1. tetragonal CoNi2Zn [I4/mmm], (100) surface, 5.3 Å film: r2SCAN+rVV10 N(E) within ~0.2 eV of EF 0.715 states/eV per atom, spin polarisation in the vicinity of the Fermi level -47.83 %, maximum spin magnetic moment on a single atom 2.119 Bohr magnetons
2. trigonal Rh2Au3Zn4 [P-3m1], (11-20) surface, 8.6 Å film: vdW-DF3-opt1 N(E) within ~0.2 eV of EF 0.353 states/eV per atom